Compound & Space group & Case & Functional & Remark & Result \\
\hline
Cu2O3 & Fdd2 & Zn substituting for Cu, 1 in 12 & vdW-DF2 & doubtful: a missing or small moment may come from starting with too little spin, or none & net spin moment of the cell 0.000 μB; largest spin moment on one atom 0.000 μB \\
Cu$_{2}$LiSi & Fm$\bar{3}$m & Fe$_{Cu}$, site fraction 1/16 & r2SCAN+rVV10 & doubtful & net spin moment of the cell 2.503 μB \\
MnBaCO$_{3}$F$_{2}$ & P6$_{3}$/m & V$_{Ba}^{×}$, supercell size: 48 atoms & r2SCAN+rVV10 & - & net spin moment of the cell 28 μB \\
Ag4CdGe2S7 & Cc & Cl substituting for S (site 6 of 7), 1 in 14 & r2SCAN meta-GGA & - & net spin moment of the cell 1 μB; largest spin moment on one atom 0.209 μB \\
BiMnCsCl$_{6}$ & P312 & Bi$_{i}^{×}$, supercell size: 27 atoms & r2SCAN meta-GGA & - & net spin moment of the cell 14 μB; largest spin moment on one atom 4.507 μB \\
LaBrI$_{2}$ & - & S$_{Br}$ in a sheet, site fraction 1/8 & DFT (PBEsol) & - & net spin moment of the cell 1 μB; largest spin moment on one atom 0.492 μB \\
Ba2HoTaO6 & Fm-3m & V substituting for Ta, 1 in 4 & HSE06 hybrid DFT & - & net spin moment of the cell 16 μB; largest spin moment on one atom 3.946 μB \\
Ga$_{2}$In$_{2}$SSe$_{3}$ & P1 & As$_{S}$ (site 2 of 2), site fraction 1/4 & r2SCAN+rVV10 & doubtful: the moment doesn't fit the electron count, so bands are partly filled on this k-mesh & net spin moment of the cell 0.777 μB; largest spin moment on one atom 0.146 μB \\
ZrVO4 & P2/c & neutral O vacancy (3-fold site), 24-atom cell & PBEsol+U & - & net spin moment of the cell 6 μB; largest spin moment on one atom 1.858 μB \\
Zn$_{5}$Cd$_{3}$S$_{5}$Se$_{3}$ & Cm & V$_{Zn}^{×}$ (site 4 of 5), supercell size: 32 atoms & r2SCAN meta-GGA & doubtful & net spin moment of the cell 0.211 μB; largest spin moment on one atom 0.114 μB \\
HgRb$_{2}$C$_{4}$N$_{4}$ & Fd$\bar{3}$m & P$_{C}$, site fraction 1/16 & vdW-DF-cx & - & net spin moment of the cell 1 μB; largest spin moment on one atom 0.386 μB \\
BaPdI4O12 & P1 & Sn substituting for I (site 3 of 4), 8.33% Sn & DFT (PBEsol) & - & net spin moment of the cell 0.999 μB; largest spin moment on one atom 0.370 μB \\
Li2BaTiO4 & I-42m & neutral Ti-on-Li antisite, 32-atom cell & PBEsol+U & - & net spin moment of the cell 0.999 μB; largest spin moment on one atom 0.476 μB \\
LaAl3O6 & C2/c & Sr substituting for La, 1 in 4 & AM05 & - & net spin moment of the cell 0.998 μB; largest spin moment on one atom 0.328 μB \\
MnCr2SnO6 & R3 & Fe substituting for Cr (site 2 of 2), 1 in 8 & SOGGA & doubtful: the moment doesn't fit the electron count, so bands are partly filled on this k-mesh & net spin moment of the cell 2.657 μB; largest spin moment on one atom 4.334 μB \\
ordered Ga$_{0.875}$Al$_{0.125}$As & Cm & V$_{As}^{×}$ (site 8 of 8), supercell size: 48 atoms & PBE0 & doubtful & net spin moment of the cell 0.500 μB; largest spin moment on one atom 0.072 μB \\